{"compound": "Ru2Al3", "space_group": "I4/mmm", "system": "K migration by the vacancy mechanism, on Al's site, paired with a vacancy of Al", "method": "optB86b-vdW on r2SCAN geometries", "remark": "not checked against measurements", "solute-vacancy binding energy (positive if they attract) [eV]": 0.98}
{"compound": "amorphous 10:1:1 indium-gallium-zinc oxide", "system": "6 Zn atoms, defect-free, quenched sample 6", "method": "r²SCAN", "remark": "not checked against measurements; a learned potential made the glass", "mean initial-state Zn 1s binding-energy shift (of the 4 bonded to 4 O, relative to the mean of all) [eV]": -0.01}
{"compound": "first intermediate (INT1) of the Sn(OH)F2-OSn(OH)3 + HF2⁻ reaction in water (Sn–O bond cleavage, cluster model of SnO2)", "system": "3 further explicit waters, etchant at 1 mol/L, a path on which the metal first binds the new group; at this point: with the bond whole and a new group other than water on the metal", "method": "ωB97M-V/SMD//B3LYP-D4", "Sn-O Wiberg bond order (bond to the leaving group)": 0.40, "intrinsic atomic orbital charge on the central Sn [e]": 2.06, "intrinsic atomic orbital charge on the leaving O [e]": -0.86}
{"compound": "SiHMe3 adsorbed on hydroxylated β-Ga2O3(010), with 5.8 terminal OH and 5.8 bridging OH per nm²", "system": "coverage 0.73 per nm², intact", "method": "HSE06-D3//r2SCAN+rVV10", "remark": "not checked against measurements", "adsorption energy (negative if bound) [eV]": -0.66}
{"compound": "fluorinated α-Al2O3(0001), with 10.2 F per nm²", "system": "reaction Al(OiPr)* + F* + iPrOH(g) → Al(OiPr)2* + HF(g) at a top Al atom (originally bonded to 3 F and 3 O), in a rebuilt form of the surface, 1.37 nm² cell", "method": "r2SCAN+rVV10", "remark": "not checked against measurements; the surface has many rebuilt forms, and lower ones may exist", "reaction energy of the ligand's uptake [eV]": -0.47}
{"compound": "SiHCl3 adsorbed on fluorinated anatase TiO2(101), with 5.2 terminal F and 5.2 bridging F per nm²", "system": "coverage 0.86 per nm², intact", "method": "r2SCAN+rVV10", "deformation energy of the surface [eV]": 0.00, "deformation energy of the adsorbate [eV]": 0.00, "interaction energy of the deformed adsorbate and surface [eV]": -0.35, "nonlocal dispersion term of the adsorption energy [eV]": -0.27, "zero-point energy change on adsorption [eV]": 0.01, "highest harmonic wavenumber of the adsorbate [cm-1]": 2303}
{"compound": "tetragonal HfSiO4", "space_group": "I4_1/amd, tetragonal", "system": "complex of hafnium-site lanthanum and silicon-site phosphorus, charge -1, spin 1/2, about C1 symmetry, nucleus: O with 1 Si at 1.63 Å and 2 Hf at 2.11 to 2.26 Å, 3.21 Å from the atom with the most spin", "method": "r2SCAN on HSE06 geometries", "remark": "this charge is never the stable one", "quadrupole coupling eQVzz/h of ¹⁷O [MHz]": -2.60, "net spin on the atom (in its Voronoi cell) [electrons]": 0.025}
{"compound": "H interstitial near the interfaces of HfO2 on SiO2 on Si(110)", "system": "1.2 Å into the Si from interface 1, the upper (110) face of Si against SiO2, bonded to 1 O at charge +1, bonded to 1 Si at charge -1", "method": "HISS", "remark": "one site in one model; shallow levels aren't counted; its depth differs with its charge", "stable charge with the Fermi level at the VBM of Si [e]": 1, "stable charge with the Fermi level at the CBM of Si [e]": -1}
{"compound": "cubic C", "space_group": "Fd-3m, cubic", "system": "substitutional molybdenum atom, charge +1, spin 1/2, about C2v symmetry, nucleus: C with 4 C at 1.52 to 1.55 Å, 3.97 Å from the atom with the most spin, mean of 4 alike", "method": "DD-PBE0 on HSE06 geometries", "isotropic ¹³C hyperfine coupling a [MHz]": 1.62, "axial ¹³C hyperfine coupling b (A∥ = a + 2b) [MHz]": 0.50, "net spin on the atom (in its Voronoi cell) [electrons]": 0.002}
{"compound": "reaction Ru(C2H5)Cp(CO)2(g) + 5/2 HCHO(g) → Ru(s) + 7/2 C2H2(g) + 9/2 CO(g) + 4 H2(g)", "method": "rev-vdW-DF2", "remark": "this method missed its lab check, putting depositions too far uphill", "electronic reaction energy [eV]": 11.11, "reaction free energy with each gas at 1 bar (200 °C) [eV]": 4.15, "reaction free energy with each gas at 1 bar (300 °C) [eV]": 2.94, "reaction free energy with each gas at 1 bar (400 °C) [eV]": 1.72}
{"compound": "ordered Hf0.5Zr0.5O2", "space_group": "Pc, monoclinic", "system": "complex of oxygen-site carbon and hafnium-site tantalum, polar orthorhombic phase, Hf and Zr in alternate (001) planes, charge 0, spin 1/2, on the O site with 2 Hf and 1 Zr at a mean 2.11 Å, about C1 symmetry, nucleus: Zr with 6 O at 2.04 to 2.30 Å and 1 C at 2.26 Å, 2.26 Å from the atom with the most spin", "method": "PBEsol on HSE06 geometries", "remark": "hardly checked against measurements for such a metal; this charge is never the stable one; the isotropic part is numerically unsure by about 3 MHz; the isotropic part lacks core polarization", "isotropic ⁹¹Zr hyperfine coupling a [MHz]": 1.59}
{"compound": "oxidation of the Ge–Si bond in Ge(OH)3-SiH3 (a cluster model of SiGe) by aqueous H2O2 in the presence of F⁻", "system": "3 further explicit waters, etchant at 1 mol/L, its parts already together, multistep oxidation", "method": "r2SCAN-D4/SMD//B3LYP-D4", "remark": "this method missed its lab check; B3LYP-D4 and ωB97M-V disagree, so the saddle may be misplaced; ωB97M-V's barriers for Ge and SiGe are far above those from measured etch rates", "Gibbs energy barrier at 25 °C (largest rise from the reactants or any minimum reached first) [kJ/mol]": 51.8, "log10 of the Eyring rate per bond in s⁻¹ (25 °C, 1 mol/L of preassociated etchant)": 3.7}
{"compound": "amorphous InGaZnO4 (a-InGaZnO4)", "system": "In atom (neighbours O at 2.08, 2.10, 2.23, 2.26 and 2.28 Å; nearest metal Zn at 3.03 Å; 6.22 Å from the defect) at an O vacancy holding one H (charge 0; as H on metal; the missing O was bonded to 1 Ga and 2 Zn; nearest metals Ga at 1.9 Å, Zn at 1.9 Å, Zn at 2.2 Å, Zn at 3.4 Å and Ga at 3.8 Å)", "method": "LAK on r2SCAN geometries", "remark": "a learned potential made the glass; it may ionize in a larger cell; this form is never the stable one in HSE06", "net s spin on the atom (in its PAW sphere) [electrons]": 0.002, "net p spin on the atom (in its PAW sphere) [electrons]": 0.000, "net d spin on the atom (in its PAW sphere) [electrons]": 0.000}
{"compound": "N on O's site near the interface of amorphous HfO2 on amorphous InGa3Zn2O8", "system": "1.1 Å into the amorphous HfO2 from interface 1, at a site bonded to 3 Hf, Fermi level at the VBM of amorphous InGa3Zn2O8, against N2 molecules and O2 molecules", "method": "HISS", "remark": "one site in one model; includes a wider rearrangement of the stack; not converged with the cell's size; not checked against measurements", "formation energy (charge +5) [eV]": -9.70, "formation energy (charge +4) [eV]": -7.20, "formation energy (charge +3) [eV]": -3.76, "formation energy (charge +2) [eV]": -0.44, "formation energy (charge +1) [eV]": 2.57}
{"compound": "rutile SnO2", "space_group": "P4_2/mnm, tetragonal", "system": "complex of tin-site zinc and a vacant oxygen site, in its lowest form at each charge", "method": "HSE", "remark": "not checked against measurements", "relaxation volume (charge +2, Fermi level at the valence band top) [Å³]": 2.5, "relaxation volume (charge +2, Fermi level at the conduction band bottom) [Å³]": 20.1, "slope of the formation energy with tensile biaxial strain in the (001) plane (charge +2, Fermi level at the valence band top) [meV/%]": 38, "slope of the formation energy with tensile strain under uniaxial stress along [100] (charge +2, Fermi level at the valence band top, minimum over orientations) [meV/%]": -26, "slope of the formation energy with tensile strain under uniaxial stress along [100] (charge +2, Fermi level at the valence band top, maximum over orientations) [meV/%]": 42}
{"compound": "rutile TiO2 with 2 Sc for Ti and 1 O vacancy in 8 formula units", "system": "lowest arrangement found, (110) film clamped to the lattice of SnO2, space group Cm, the ideal rutile cell's axes a ≤ b", "method": "LDA", "remark": "not checked against measurements; for one orientation of the dopants; the film keeps a shear from its dopants' order; undoped rutile TiO2 comes out much too soft; includes local shifts around the defects", "ionic polarization from formal charges [μC/cm²]": 0.9}